Computed values

At the r2SCAN+rVV10 level, a short-circuited V(001)/PbZr0.5Ti0.5O3(001)/V(001) capacitor with a tetragonal P4mm film (16 cation planes thick, ending in (Zr,Ti)O2 below and PbO above, ordered alloy, bcc V strained to fit the film, single domain, polarized toward the top interface, at the interface that the polarization points away from) (remark: not checked against measurements; the electrode is strained by up to 5.3%) shows a number of contacts per unit area between film Zr and electrode V atoms of 15.7 per nm², a shortest Zr(film)–V(electrode) distance of 3.02 angstrom and a mean interfacial bond length between film Zr and electrode V of 3.27 angstrom.
At the r2SCAN+rVV10 level, a short-circuited capacitor of tetragonal P4mm PbZr0.5Ti0.5O3(001) with VN(001) electrodes (17 cation planes thick, ending in (Zr,Ti)O2, ordered alloy, rock-salt VN strained to fit the film, abrupt single-domain model, at the interface that the polarization points away from) (remark: not checked against measurements) shows a number of contacts per unit area between film Zr and electrode V atoms of 12.6 per nm², a shortest Zr(film)–V(electrode) distance of 3.11 angstrom and a mean interfacial bond length between film Zr and electrode V of 3.11 angstrom.